DFT results

Q: What does r2SCAN give for MgB2O4 (P21)?
A: The magnetization M is 0.0 Bohr magnetons per atom.

Task: estimate the r2SCAN result for a (001)-oriented surface of NiIrAs2Se2 (#4) (treated as non-magnetic).
Answer: E_vac − EF 5.0 eV

Q: What does r²SCAN, of the electrons alone, at long wavelengths give for Sc2Ti5O13 (Cmcm)?
A: The n_max − n_min is 0.182 and the refr. index is 2.292.

Task: estimate the r²SCAN+D4 result for Ta5SeS (#107).
Answer: volume 18 Å3/atom